{"compound": "In₃RhMgSc", "space_group": "Pmma, #51", "method": "r2SCAN", "interband ε2 (3 eV)": 17, "interband ε2 (5 eV)": 7.1}
{"compound": "PdRh₉Ti₂", "space_group": "P4/mmm, #123", "method": "r2SCAN", "interband ε2 (3 eV)": 25, "interband ε2 (5 eV)": 5.9}
{"compound": "Al₄GaV₄", "space_group": "I4/mmm, #139", "method": "r2SCAN", "interband ε2 (3 eV)": 20, "interband ε2 (5 eV)": 11}
{"compound": "Au₅Li₄", "space_group": "I4/mmm, #139", "method": "r2SCAN", "interband ε2 (3 eV)": 6.2, "interband ε2 (5 eV)": 5.0}
{"compound": "GaNi₉Si₂", "space_group": "P4/mmm, #123", "method": "r2SCAN", "interband ε2 (3 eV)": 8.9, "interband ε2 (5 eV)": 7.5}
{"compound": "Rh3PtGe2", "space_group": "Pmc21", "method": "r2SCAN", "interband ε2 (3 eV)": 13, "interband ε2 (5 eV)": 8.7}
{"compound": "ZnAu₃Ba₂", "space_group": "Fmmm, #69", "method": "r2SCAN", "interband ε2 (3 eV)": 4.8, "interband ε2 (5 eV)": 5.5}
{"compound": "HfPd6Cu2", "space_group": "C2/m", "method": "r2SCAN", "interband ε2 (3 eV)": 14, "interband ε2 (5 eV)": 7.3}
{"compound": "Sn₃InCu₄Ca₂", "space_group": "P-4m2, #115", "method": "r2SCAN", "interband ε2 (3 eV)": 11, "interband ε2 (5 eV)": 5.7}
{"compound": "Cu₂Pd₈Nb", "space_group": "C2/m, #12", "method": "r2SCAN", "interband ε2 (3 eV)": 16, "interband ε2 (5 eV)": 5.8}
{"compound": "YIn8", "space_group": "I4/mmm", "method": "r2SCAN", "interband ε2 (0.5 eV)": 208, "interband ε2 (0.75 eV)": 133, "interband ε2 (1 eV)": 92, "interband ε2 (1.25 eV)": 74, "interband ε2 (1.5 eV)": 49, "interband ε2 (2 eV)": 23}
{"compound": "InDy₃N", "space_group": "Pm-3m, #221", "method": "r2SCAN", "interband ε2 (0.5 eV)": 0.01, "interband ε2 (0.75 eV)": 0.00, "interband ε2 (1 eV)": 0.05, "interband ε2 (1.25 eV)": 7.2, "interband ε2 (1.5 eV)": 14, "interband ε2 (2 eV)": 29}